Computed values

Compound, Case, Method, Remark, "Core-level Mo 3d5/2 binding energy (from the Fermi level, calibrated to one measured line) [eV]", Core-level Mo 3d5/2 binding-energy shift (relative to the substrate's own line) [eV]
clean Mo(110), "surface Mo atom (bonded to 10 Mo, and to Hf and I of the adsorbate; level with the adsorbate-free surface's top heavy atom; one of 4 alike) beside intact adsorbed HfI4, at a coverage of 0.89/nm²", PBEsol ΔSCF on r²SCAN+rVV10 geometries, "its lab check passed, but had no case like this; partly dissociated, with a bond stretched by over 18%", 227.65, -0.25